HSE06 on r²SCAN geometries run on a-InZnO (In:Zn = 2:1), In atom (bonded to 5 O at 2.06 to 2.24 Å) (the lower in coupling of 2 such), sample 8, generated by quenching, no defect introduced (remark: such values missed their lab check, which had only other elements; a learned potential made the glass) finished: C_Q (e²qQ/h) of ¹¹⁵In = -172 MHz
r²SCAN run on amorphous In-Ga-Zn oxide (In:Ga:Zn = 3:1:2), In atom (bonded to 6 O; 3.95 Å from the defect) at interstitial H (charge +1; as a hydroxyl; nearest metals Zn at 2.4 Å, In at 2.5 Å, Zn at 2.7 Å, In at 2.8 Å and Ga at 2.8 Å) (remark: such values missed their lab check, which had only other elements; a learned potential made the glass) finished: C_Q (e²qQ/h) of ¹¹⁵In = -286 MHz, quadrupolar asymmetry = 0.40
r²SCAN run on In-Ga-Zn oxide (amorphous, 3:1:1 metal atomic ratio), In atom (bonded to 6 O; 2.68 Å from the defect) at interstitial H (charge -1; as H on metal; nearest metals In at 1.8 Å, In at 2.3 Å, In at 2.7 Å, In at 3.0 Å and Ga at 3.2 Å) (remark: such values missed their lab check, which had only other elements; a learned potential made the glass; usually not the lowest form at this charge) finished: C_Q (e²qQ/h) of ¹¹⁵In = 178 MHz, quadrupolar asymmetry = 0.29
HSE06 on r²SCAN geometries run on am-In₂O₃, In atom (bonded to 5 O; 3.46 Å from the defect) at an O vacancy with one H 2.1 Å away (charge -1; as H on metal; the missing O was bonded to 3 In; the metals nearest to the vacant site are In at 1.6 Å, In at 1.8 Å, In at 2.1 Å, In at 3.6 Å and In at 3.8 Å) (remark: such values missed their lab check, which had only other elements; a learned potential made the glass; it may ionize in a larger cell; metals trap two of the electrons, and in HSE06 such forms are almost never as stable as charge +1) finished: C_Q (e²qQ/h) of ¹¹⁵In = 129 MHz